DFT results

At the Boltzmann equation in r²SCAN, with Ba's mass set to 40 level, BaHfSi3O9 (P-6c2) (temperature: 300, mass of: Ba, mass: 40.0) shows an average lattice thermal conductivity at 300 K (BTE, r2SCAN) with the atomic mass of one element changed of 3.66 W/mK, a largest eigenvalue of κ$_{lat}$ (r2SCAN, phonon BTE, T = 300 K, one element's mass altered) of 4.89 W/mK, a smallest principal component of the lattice thermal conductivity tensor at 300 K from the Boltzmann transport equation with r²SCAN and a modified mass for one element of 3.05 W/mK, a κ$_{lat}$ anisotropy ratio (max/min) at 300 K from the r2SCAN phonon BTE with mass substitution on a single element of 1.60, an isotopically pure average lattice thermal conductivity at 300 K (r2SCAN, BTE, one element's mass changed) of 3.72 W/mK and a mean phonon Γ/ω at 300 K (r2SCAN BTE, atomic mass of one species altered) of 1.79 %.